Simulation summary

| compound | symmetry | case | theory | remark | isotropic ²⁹Si hyperfine coupling a [MHz] | axial ²⁹Si hyperfine coupling b (A∥ = a + 2b) [MHz] |
|---|---|---|---|---|---|---|
| low quartz (SiO2) | - | oxygen vacancy defect complexed with a zirconium dopant on a silicon site, charge +1, spin 1/2, about C1 symmetry, nucleus: Si with 3 O at 1.58 to 1.59 Å, with the most spin | PBEsol on HSE06 geometries | this charge is never the stable one; the isotropic part lacks core polarization | -379 | -28.6 |
| β-Si3N4 | P63/m | Mn on Si's site, charge -1, spin 2, about Cs symmetry, nucleus: Si with 4 N at 1.67 to 1.75 Å, 3.08 Å from the atom with the most spin, mean of 4 alike | HSE | the isotropic part lacks core polarization | -4.34 | -0.56 |
| Si-I | - | iron at an interstitial site complexed with a substitutional boron impurity, charge 0, spin 3/2, about C3v symmetry, nucleus: Si with 1 B at 2.07 Å and 3 Si at 2.39 Å, 4.33 Å from the atom with the most spin | r2SCAN on HSE06 geometries | the isotropic part lacks core polarization | -17.8 | -1.40 |
| 3C-SiC | - | hydrogen at an interstitial site, 3C polytype, charge 0, spin 1/2, about Cs symmetry, nucleus: Si with 1 H at 1.66 Å and 3 C at 1.82 Å, with the most spin | r2SCAN on HSE06 geometries | this charge is never the stable one; the cell is far too small for this state; the isotropic part lacks core polarization | -59.8 | -22.1 |
| sinoite (Si2N2O) | - | copper dopant on a silicon site, charge 0, spin 3/2, about C1 symmetry, nucleus: Si with 1 O at 1.61 Å and 3 N at 1.70 to 1.75 Å, 3.11 Å from the atom with the most spin | PBEsol on HSE06 geometries | the isotropic part lacks core polarization | 5.22 | -0.62 |